According to PET-OMAD-S (machine-learned potential), rhombohedral Ba1 Cu1 Rh2 (space group R-3m) has a bulk modulus K of 73 GPa.